Cmcm ScGe(111) on F-43m ScPtSb(110) / r²SCAN+rVV10 / closest atomic contact across the interface: 2.60 Å / dipole-induced potential shift at the interface: 0.196 eV
film of orthorhombic CaAg(111) on rhombohedral InGaZnO$_{4}$(11-20) / r²SCAN+rVV10 / closest atomic contact across the interface: 2.14 Å / dipole-induced potential shift at the interface: -0.855 eV
film of cubic BaNbO$_{3}$(111) on hexagonal Al$_{5}$C$_{3}$N(0001) / r²SCAN+rVV10 (remark: this method failed a lab check: work of separation) / ideal work of separation (W$_{sep}$): 1.73 J/m^2
R-3m KPrO2(10-14) on Fm-3m SrO(100) / r²SCAN+rVV10 / ideal work of separation (W$_{sep}$): 1.43 J/m^2 / closest atomic contact across the interface: 2.47 Å / dipole-induced potential shift at the interface: -0.0477 eV
kesterite Cu$_{2}$ZnSnS$_{4}$(100) covered by α-B$_{6}$O(01-12) / r²SCAN+rVV10 with HSE06 band edges / ΔE$_{v}$ (B$_{6}$O relative to Cu$_{2}$ZnSnS$_{4}$): -0.624 eV / ΔE$_{c}$ (B$_{6}$O relative to Cu$_{2}$ZnSnS$_{4}$): 0.850 eV
orthorhombic Sb$_{2}$S$_{3}$(100) covered by cubic MgAl$_{2}$O$_{4}$(110) / r²SCAN+rVV10 with HSE06 band edges / ΔE$_{v}$ (MgAl$_{2}$O$_{4}$ relative to Sb$_{2}$S$_{3}$): -2.17 eV / ΔE$_{c}$ (MgAl$_{2}$O$_{4}$ relative to Sb$_{2}$S$_{3}$): 3.32 eV
2D heterostructure Mo$_{0.5}$W$_{0.5}$S$_{2}$/MoS$_{2}$ / HSE06 with r²SCAN's spin-orbit shift / calculated bandgap of MoS$_{2}$: 2.07 eV / calculated bandgap of Mo$_{0.5}$W$_{0.5}$S$_{2}$: 2.05 eV
Ti$_{6}$InSb (Pm-3) / PBEsol / formation energy: -0.29 eV per atom
amorphous Hf$_{0.7}$Sc$_{0.3}$O$_{1.35}$N$_{0.34}$/GaN / r²SCAN with hybrid band edges (remark: a learned potential made the glass) / valence-edge offset (barrier for holes): 0.195 eV
P-1 Mg2V2O7(001) on P42/nmc HfO2(001) / r²SCAN+rVV10 / ideal work of separation (W$_{sep}$): 1.13 J/m^2 / closest atomic contact across the interface: 1.96 Å / dipole-induced potential shift at the interface: -0.975 eV
film of cubic BaSe(100) on hexagonal ZnO(10-10) / r²SCAN+rVV10 / ideal work of separation (W$_{sep}$): 0.898 J/m^2 / closest atomic contact across the interface: 2.47 Å / dipole-induced potential shift at the interface: -1.38 eV
R-3m NaHoS2(0001) on F-43m GaAs(111)B, fit 2 / r²SCAN+rVV10 with HSE06 band edges (remark: 4f levels left out) / ΔE$_{v}$ (NaHoS$_{2}$ relative to GaAs): -1.70 eV / ΔE$_{c}$ (NaHoS$_{2}$ relative to GaAs): 0.101 eV